* a-InGaZnO4 (cooling rate 3 K/ps), O atom (bonded to 1 In, 1 Ga and 2 Zn; 3.85 Å from the defect) at interstitial H (charge -1; as H on metal; nearest metals Zn at 1.6 Å, Ga at 2.0 Å, Zn at 2.2 Å, Zn at 2.8 Å and Ga at 2.9 Å): LAK on r2SCAN geometries (remark: such values missed their lab check; a learned potential made the glass; usually not the lowest form at this charge) ¹⁷O NMR quadrupolar coupling parameter C_Q -2.40 MHz